Computed values

Compound; Symmetry; System; Theory; Remark; Result
the gas-phase dissociation GeCl3(OSiH3)⁺ → GeCl3 + SiH3O⁺ (rearranged); -; -; ωB97M-V//ωB97X-D3(BJ); "not checked against measurements; the ion is at best metastable"; reaction energy for dissociation at 0 K -0.10 eV
Al(C2H5)2F* → Al(C2H5)2* + F* on Al/Rh-terminated RhAl(110); -; -; harmonic transition-state theory on optB88-vdW//rev-vdW-DF2; the same calculation in rev-vdW-DF2 missed its lab check on barriers; "log₁₀ of the forward rate constant kf (s⁻¹) at 200 °C 5.6; log₁₀ of the forward rate constant kf (s⁻¹) at 300 °C 7.2; log₁₀ of the forward rate constant kf (s⁻¹) at 400 °C 8.4; log10 of the backward rate constant in site⁻¹ s⁻¹ at 300 °C and unit coverages 13.1; log10 of the reactive uptake coefficient per gas-surface collision at T = 300 °C 0.0"
tetragonal (P42/nmc) ZrO2 with La on 3.12% of the cation sites and F on 1.56% of the anion sites; -; stress-free, one quasi-random Zr31LaO63F cell; HSE06 on r²SCAN+rVV10 geometries; the same calculation in r2SCAN+rVV10 missed its lab check; energy difference from the polar Pca2_1 phase, E − E(Pca2_1) 31.6 meV per formula unit
HfO2; Pca21; N on O's site, in its lowest form at each charge; r²SCAN; "its two charges lie on unlike sites or axes; not checked against measurements"; "(0/1-) charge transition level above the VBM 1.22 eV; rate of change with pressure of ET − EV for the (0/-1) level 6 meV/GPa; ∂(E_CBM − ε(0/-1))/∂P 5 meV/GPa"
intermetallic Hf5Sn4; P6_3/mcm, #193; r2SCAN structure; r²SCAN; -; "(ρ₀λ)_a, constant mean free path 31.7 ×10⁻¹⁶ Ω m²; resistivity–mean free path product for transport along c, constant-λ approximation 14.5 ×10⁻¹⁶ Ω m²; resistivity-mean free path product ρλ in the constant-λ approximation (from the orientationally averaged conductivity) 22.8 ×10⁻¹⁶ Ω m²"
reaction Al(CH3)Cl* → AlCl* + CH3* on Al-terminated γ-TiAl(110); -; -; harmonic transition-state theory on rev-vdW-DF2; this method missed its lab check on barriers; "log₁₀ of the forward rate constant kf (s⁻¹) at 200 °C 7.9; log₁₀ of the forward rate constant kf (s⁻¹) at 300 °C 8.6; log₁₀ of the forward rate constant kf (s⁻¹) at 400 °C 9.1; log10 of the backward rate constant in site⁻¹ s⁻¹ at 300 °C and unit coverages 11.3"
Si–O scission (cluster: Si(OSiH3)2(CH3)-OSiH3, model for: low-k OSG, etchant: aq. HF2⁻); -; 3 further explicit waters, etchant at 1 mol/L, associative path; ωB97M-V/SMD//B3LYP-D4; this method missed its lab check; "E_elec(RC) rel. to isolated reactants -29.6 kJ/mol; electronic energy of transition state 1 (silicon–fluorine bond formation) referenced to the infinitely separated reactants -12.3 kJ/mol; ΔE_elec of the intermediate (adduct) vs. separated reactants -23.6 kJ/mol; electronic energy ΔEel of the second TS (H transfer with rupture of the Si–O bond) referenced to the infinitely separated reactants -7.5 kJ/mol; E_elec(PC) rel. to isolated reactants -33.1 kJ/mol"
amorphous In-Ga-Zn oxide (In:Ga:Zn = 1:3:2); -; "O atom (neighbours Ga at 1.83 Å (which has 4 O), Zn at 1.92 Å (4 O), Zn at 1.92 Å (4 O); 3.5 Å from the defect) at an O vacancy (charge 0; the missing O was bonded to 2 In and 1 Ga; nearest metals Ga at 1.6 Å, In at 1.7 Å, In at 2.2 Å, Zn at 2.7 Å and Ga at 2.7 Å)"; r²SCAN with half a core hole; "such values missed their lab check; a learned potential made the glass"; "O K-edge absorption onset shift relative to the same atom without the defect 0.05 eV; change in oxygen K-edge X-ray absorption centroid energy from that of the same atom without the defect 0.46 eV"